Calculated properties

MoBi₃O₆Cl₃ (space group P2₁/m) by r²SCAN+D4 -> total magnetic moment per atom 0.00 Bohr magnetons per atom
WTi₃C₄ (space group P6₃mc) by r2SCAN -> formation energy from the elements -0.80 eV atom⁻¹
Ni₄SrSb₂ (space group I4/mcm), compare: mixture by BEEF-vdW against the same mixture -> reaction energy for formation from competing phases with the BEEF-vdW functional 1 meV/atom
Be₄MgSe₂S₃ (space group Cmc2₁), carriers: holes by HSE06 -> minimum effective mass of holes over all directions at the HSE06 level 0.29 m₀, HSE06 hole effective mass along the heaviest direction 33.16 m₀, assured valence-band density of states effective mass at the HSE06 level 1.08 m₀, valence band complexity factor Nv*K* from HSE06 2.0, assured hole Fermi surface complexity factor (HSE06) 2.0, smallest HSE06 direct gap between the top two valence bands near the band edge 0.23 eV
WAlO₄ (space group C2/m) by r2SCAN -> mass per unit volume 7.69 g cm⁻³, formation energy ΔEcp relative to the most competing phases -16 meV/atom, cohesive energy 6.53 eV atom⁻¹; vs experimental value: density 7.69 g/cm³ (single crystal)
Sc₃RbO₅ (space group C2/m) by r²SCAN+rVV10 -> mass per unit volume 3.98 g cm⁻³, cohesive energy 6.58 eV atom⁻¹
AlOsRu₆Ti₆(40-41) (space group R-3) by r2SCAN -> surface energy per unit area 3.10 J/m²
WNbCuO₆ (space group R3) by HSE06 -> total magnetic moment per atom 0.00 Bohr magnetons per atom
LuO₂H (space group P2₁/m) by r2SCAN -> modulus of rigidity 68 GPa, E 172 GPa
Ga₃ZnAs₃Te (space group R3m) by r²SCAN+rVV10 -> formation energy from the elements -0.41 eV atom⁻¹
RuV₂(001) (space group I4/mmm) by r2SCAN -> surface energy per unit area 3.22 J/m²
Sc₄CsSiO₂Te₂(001) (space group P4/mmm) by r2SCAN -> work function 0.94 eV
Mo₈Ni₇NaO₃₂ (space group P1) by r2SCAN -> mean atomic volume 10.7 Å³ per atom
Ba2AgO3 (space group Cmcm) by r2SCAN -> total magnetic moment per atom 0.00 Bohr magnetons per atom
LaP(10-10) (space group P6₃/mmc) by r2SCAN -> surface energy per unit area 0.86 J/m²
Zn₂CoZr (space group I4/mmm) by r2SCAN -> formation energy from the elements -0.14 eV atom⁻¹
Li₂KRbO₂ (space group C2/m) by G0W0@r²SCAN -> computed QP gap at the G0W0 level 5.09 eV
NaGeSiN3 (space group Cc) by HSE06 -> computed Eg^dir 5.20 eV
SiB2S (space group I-42d) by HSE06 -> computed bandgap energy 1.91 eV
Rb3VSe4 (space group Pnma) by r²SCAN+rVV10 -> mass per unit volume 3.91 g cm⁻³, formation energy ΔEcp relative to the most competing phases -66 meV/atom, cohesive energy 3.55 eV atom⁻¹
Sn₇Ir₃ (space group Im-3m) by LDA -> mass per unit volume 11.56 g cm⁻³, formation energy ΔEcp relative to the most competing phases -15 meV/atom, N(EF) 0.12 per eV per atom
ScMnN (space group P4/nmm) by r2SCAN -> max. atomic moment 3.51 μB, μ0M 0.01 T, modulus of the electron spin polarization P(EF) 25 %, energy of the lowest non-ferromagnetic order relative to the ferromagnetic state -227 meV per magnetic atom
Be₃Cu₂B(02-21) (space group R-3m) by PBEsol -> surface energy per unit area 1.79 J/m²
AlTi₂N (space group P6₃/mmc) by r2SCAN -> mean atomic volume 13.1 Å³ per atom